MgZnO2 (I-42d), neutral Zn vacancy, Zn-rich
functional: r2SCAN+rVV10
E_form: 6.8 eV